Simulation summary

Task: estimate the HSE06 result for an interstitial H atom (Hᵢ) in tetragonal Bi₃O₂S₃ in I4/mmm, No. 139.
Answer: transition level above valence band (+1/0) 0.84 eV and transition level below conduction band (+1/0) 0.00 eV